Computed values

crystal	method	theoretical band gap [eV]
orthorhombic iridium monosilicide	TM	0.00